Task: estimate the GGA-PBEsol result for Ga4SbAs3 (P-43m).
Answer: lowest zone-centre optic mode frequency (negative when imaginary) 67.62 cm⁻¹, average κL at room temperature 23.21 W/mK and orientation-averaged phonon thermal conductivity at room temperature for isotopically pure material 23.64 W/mK